First-principles data

formula	symmetry	system	functional	average nearest-neighbour interatomic distance [Å]	film thickness t from the outermost nuclear positions [Å]	shortest interatomic contact [Å]
intermetallic Ru2PtCoAl2	P4mm	(110) surface, 8.2 Å thick layer	PBE	2.480	6.535	2.405
fcc Ni	-	(110) surface, 9.9 Å thick layer	PBE	2.418	8.502	2.387